Computed values

| crystal | space group | system | theory | remark | surface energy [J/m2] |
|---|---|---|---|---|---|
| BiSb3 | R3m | (11-20) face, 4.4 Å thick film | PBE | doubtful: it includes the strain energy of another functional's geometry | 0.25 |
| Ca2N | R-3m | (10-11) surface, 9.1 Å film | MACE-MPA-0 (machine-learned potential) | - | 0.61 |